DFT results

Calculations on a (001)-oriented surface of monoclinic KAlS₂ (C2/c) (5.1 Å film) with PBEsol (remark: doubtful: the cells may differ in a second way, such as a distortion that only some of them made, so their differences needn't come from the stated change) yield a conduction band minimum below the vacuum level of 2.1 eV.
Calculations on a sheet of Mo2SeTe3 (Cm) (1 layer) with LDA (remark: doubtful) yield a conduction band minimum below the vacuum level of 4.2 eV.
With PBEsol, we obtain for a (001)-oriented surface of monoclinic FrGaS₂ (C2/c) (10.9 Å film) a conduction band minimum below the vacuum level of 2.7 eV.
With LDA, we obtain for a neutral Se-on-S antisite in a sheet of ZnPSeS₂ (30-atom cell) a conduction band minimum below the vacuum level of 4.3 eV.
With WC, we obtain for the (010) surface of MgCdZn3Te5 (Cm) (8.8 Å film) a conduction band minimum below the vacuum level of 3.4 eV.
Calculations on the (010) surface of Ag2HgSiS3Se (Cm) (11.8 Å film) with HSE06 yield a conduction band minimum below the vacuum level of 4.6 eV.
With HLE17, we obtain for a two-dimensional (2D) nanosheet of rhombohedral Bi₂Te₃ (bismuth telluride) (R3m) (1 layer) a conduction band minimum below the vacuum level of 5.4 eV. As measured, Bi2Te3 (R-3m) has an electron affinity of 5.2 eV.
Calculations on the (010) surface of ThTlTe2Br (P21/m) (8.9 Å film) with r2SCAN yield a conduction band minimum below the vacuum level of 3.7 eV.
Calculations on the (100) surface of LiSrBi (P4/nmm) (7.2 Å film) with HSE06 yield a conduction band minimum below the vacuum level of 2.4 eV.
Calculations on a (010) film of Bi5Sb7 (about 13 Å thick ({11-20} on the underlying hexagonal axes)) with HISS yield a conduction band minimum below the vacuum level of 4.3 eV.
With LDA, we obtain for a sheet of Ca2MnI6 (P-31m) (1 layer) a conduction band minimum below the vacuum level of 4.1 eV.
Calculations on the (100) surface of Cs2CuMnCl6 (I4/mmm) (7.2 Å film) with HISS yield a conduction band minimum below the vacuum level of 5.9 eV.